Simulation summary

ordered FeS0.25Te0.75 in #107, P = 12 GPa
functional: r²SCAN+rVV10
density of states within about 0.2 eV of the Fermi energy: 0.459 states/eV per atom
spin polarization around the Fermi energy: 21.49 %
maximum site-projected spin moment: 2.219 Bohr magnetons

AlTa in #221
functional: DFT-PBEsol
density of states within about 0.2 eV of the Fermi energy: 0.933 states/eV per atom
mean Fermi velocity ⟨v_F⟩: 4.526 10⁵ m/s
energy relative to the CuPt-type phase: 153.4 meV per atom

HgZnGaAs2 in P2/m
functional: DFT-PBE
density of states within about 0.2 eV of the Fermi energy: 0.360 states/eV per atom

MgAgZn2 in Fm-3m
functional: DFT-PBE
density of states within about 0.2 eV of the Fermi energy: 0.241 states/eV per atom
mean Fermi velocity ⟨v_F⟩: 12.69 10⁵ m/s

PdRuFe2 in #47
functional: DFT-r2SCAN
density of states within about 0.2 eV of the Fermi energy: 1.014 states/eV per atom
mean Fermi velocity ⟨v_F⟩: 3.141 10⁵ m/s
spin polarization around the Fermi energy: -11.12 %
maximum site-projected spin moment: 2.860 Bohr magnetons

TiSi in #65
functional: optB88-vdW
density of states within about 0.2 eV of the Fermi energy: 0.592 states/eV per atom
mean Fermi velocity ⟨v_F⟩: 4.177 10⁵ m/s

Si7C in #156, using the Ge7C cell parameters
functional: DFT-r2SCAN
density of states within about 0.2 eV of the Fermi energy: 0.054 states/eV per atom

SiC in #187
functional: rSCAN
density of states within about 0.2 eV of the Fermi energy: 0.272 states/eV per atom
mean Fermi velocity ⟨v_F⟩: 11.17 10⁵ m/s

C11b Cr2Al in I4/mmm
functional: LAK
density of states within about 0.2 eV of the Fermi energy: 0.752 states/eV per atom
mean Fermi velocity ⟨v_F⟩: 3.140 10⁵ m/s

CuFeOS in P4/nmm
functional: SCAN
density of states within about 0.2 eV of the Fermi energy: 0.524 states/eV per atom
spin polarization around the Fermi energy: -36.36 %
maximum site-projected spin moment: 3.836 Bohr magnetons

NiTiSi2 in #123, +1% uniaxial strain parallel to [001]
functional: WC
density of states within about 0.2 eV of the Fermi energy: 0.478 states/eV per atom

Ru2GeSi in Pmn21
functional: DFT (LDA)
density of states within about 0.2 eV of the Fermi energy: 0.706 states/eV per atom

MoW2HfN4 in #156, [1-100], [11-20] shear strain component = +4.5%
functional: AM05
density of states within about 0.2 eV of the Fermi energy: 0.364 states/eV per atom

AlB2-type YB2 in #191
functional: DFT-PBEsol
density of states within about 0.2 eV of the Fermi energy: 0.330 states/eV per atom
mean Fermi velocity ⟨v_F⟩: 6.013 10⁵ m/s
Voigt–Reuss–Hill shear modulus: 161.6 GPa
Young's modulus E in the Hill approximation: 369.8 GPa
C11: 384.4 GPa
C12: 46.71 GPa

PdIrTi2Si4 in #6, (001) in-plane biaxial strain of +3%
functional: LAK
density of states within about 0.2 eV of the Fermi energy: 0.477 states/eV per atom

Al3Ir in #166, -2.4% uniaxial strain parallel to [1-100]
functional: DFT (LDA)
density of states within about 0.2 eV of the Fermi energy: 0.383 states/eV per atom

AgAlNF in P3m1
functional: PBE+D3(BJ)
density of states within about 0.2 eV of the Fermi energy: 0.469 states/eV per atom
mean Fermi velocity ⟨v_F⟩: 3.199 10⁵ m/s

In2PSb in P4/mmm
functional: DFT-PBEsol
density of states within about 0.2 eV of the Fermi energy: 0.571 states/eV per atom
mean Fermi velocity ⟨v_F⟩: 7.545 10⁵ m/s

W2AgPt in Pmm2
functional: DFT-PBEsol
density of states within about 0.2 eV of the Fermi energy: 0.514 states/eV per atom
mean Fermi velocity ⟨v_F⟩: 4.170 10⁵ m/s

Ga4NSb3 in #115
functional: r²SCAN+D3(BJ)
density of states within about 0.2 eV of the Fermi energy: 0.186 states/eV per atom

V4CN3 in #65
functional: LDA (VWN)
density of states within about 0.2 eV of the Fermi energy: 0.771 states/eV per atom

Ti2CN in #166
functional: LAK
density of states within about 0.2 eV of the Fermi energy: 0.317 states/eV per atom
mean Fermi velocity ⟨v_F⟩: 6.254 10⁵ m/s

NiPtGeSi in #26, (001) in-plane biaxial strain of +0.5%
functional: vdW-DF-C09
density of states within about 0.2 eV of the Fermi energy: 0.260 states/eV per atom

WNbS4 in #187
functional: GFN1-xTB (tight binding)
density of states within about 0.2 eV of the Fermi energy: 0.740 states/eV per atom
Voigt–Reuss–Hill shear modulus: 21.63 GPa
Young's modulus E in the Hill approximation: 57.60 GPa
C11: 153.8 GPa
C12: 41.02 GPa
C13: 14.27 GPa

epsilon-TaN in #189
functional: revTPSS
density of states within about 0.2 eV of the Fermi energy: 0.095 states/eV per atom

rock-salt TiN in #225, (001) in-plane biaxial strain of +1%
functional: RPBE
density of states within about 0.2 eV of the Fermi energy: 0.449 states/eV per atom
mean Fermi velocity ⟨v_F⟩: 6.736 10⁵ m/s
E(ε) − E(0): 3.710 meV per atom
average in-plane stress (tensile positive): 5.711 GPa

WVO4 in I-4m2
functional: DFT-PBE
density of states within about 0.2 eV of the Fermi energy: 0.342 states/eV per atom

Nb2TaSrC6 in #8
functional: DFT-PBE
density of states within about 0.2 eV of the Fermi energy: 0.388 states/eV per atom

PdNiSi in F-43m
functional: DFT-PBEsol
density of states within about 0.2 eV of the Fermi energy: 0.580 states/eV per atom
mean Fermi velocity ⟨v_F⟩: 6.978 10⁵ m/s
C11: 193.2 GPa
C12: 164.8 GPa
C44: -7.09 GPa

VScSi2 in #51, P = 7.5 GPa
functional: DFT-PBEsol
density of states within about 0.2 eV of the Fermi energy: 0.887 states/eV per atom

In2ZnCoLi4 in #160, +1.6% equibiaxial strain in (10-10), other strain components zero
functional: DFT-PBEsol
density of states within about 0.2 eV of the Fermi energy: 0.472 states/eV per atom
E(ε) − E(0): 3.274 meV per atom
average in-plane stress (tensile positive): 2.027 GPa

NiPb2N2 in #139
functional: vdW-DF2
density of states within about 0.2 eV of the Fermi energy: 0.621 states/eV per atom